DFT results

At the r2SCAN+rVV10 level, the reaction Ru(chd)(CO)2* + H2 → Ru(chd)(CO)(H2)* + CO on TiN(111), with a full layer of O in the places of the next N, and H on one O in three, carrying the product of Ru(chd)(CO)3 → Ru(chd)(CO)2* + CO (simulation cell cross-section 0.93 nm²) (remark: the saddle may be that of another motion) shows a Ru-H distance at the transition state (a bond that the reaction forms) of 3.99 Å, a Ru-C distance at the transition state (a bond that the reaction breaks) of 3.59 Å and a lower bound on the transition state's imaginary frequency of 27 cm-1.
At the r2SCAN+rVV10 level, the reaction Ru(chd)(CO)2* + H2 → Ru(chd)(CO)2(H2) (which leaves the surface) on AlN(0001), with NH2 on three in four of the top Al atoms and NH3 on the rest, carrying the product of Ru(chd)(CO)3 → Ru(chd)(CO)2* + CO (simulation cell cross-section 1.00 nm²) (remark: the polar slab has an unscreened field; the surface rearranged as it relaxed) shows a Ru-H distance at the transition state (a bond that the reaction forms) of 2.55 Å, a Ru-N distance at the transition state (a bond that the reaction breaks) of 2.44 Å, a lower bound on the transition state's imaginary frequency of 103 cm-1 and a zero-point correction to the transition-state energy (relative to the separated reactants) of 0.04 eV.